Simulation summary

We ran rev-vdW-DF2//r2SCAN+rVV10 on the etch step (*Si)SiF3 + HF(g) → *SiH + SiF4(g) (HF breaking the last Si-Si back bond; once the site has reacted with 2 F2; Ge in place of one of the site's Si neighbours) on F-terminated Si(100)-(2×1), one F per dimer atom (in-plane supercell area: 1.18 nm2) (remark: r2SCAN+rVV10 missed its lab check on barriers) and found that its forward activation barrier starting from the adsorbed reactant is 1.31 eV, its transition state energy with respect to the separated reactants is 1.10 eV, its reverse reaction barrier with the products still adsorbed is 2.73 eV and its effective barrier including desorption, defined as the largest rise from any state to a later state is 1.31 eV.
When the etch step (*O)SiF3 + H2O(g) → *OH + SiF3(OH)(g) (H2O breaking the last Si-O back bond) on α-cristobalite SiO2(101) with 4.9 single silanols per nm² (1.63 nm² cell) is calculated with RPBE//r2SCAN+rVV10 (remark: r2SCAN+rVV10 missed its lab check on barriers), the E(TS) − E(adsorbed reactants) is 1.45 eV, the TS energy relative to isolated reactants is 1.31 eV and the E(TS) − E(adsorbed products) is 1.48 eV.